r2SCAN meta-GGA predicts that SrCaLa2Rh [P4/mmm] has a magnitude of the Ca quadrupole coupling constant of 5.81 MHz, a highest Ca NQR frequency of 1.25 MHz, an electric field gradient Vzz at La of -4.30 ×10²¹ V/m², an EFG asymmetry (La) of 0.68, a magnitude of the La quadrupole coupling constant of 21.4 MHz and a highest La NQR frequency of 4.37 MHz.
r2SCAN meta-GGA predicts that ZrFe4Sn [F-43m] has an electric field gradient Vzz at Zr of 0.00 ×10²¹ V/m², an electric field gradient Vzz at Fe of -9.16 ×10²¹ V/m², an EFG asymmetry (Fe) of 0.00 and an electric field gradient Vzz at Sn of 0.00 ×10²¹ V/m².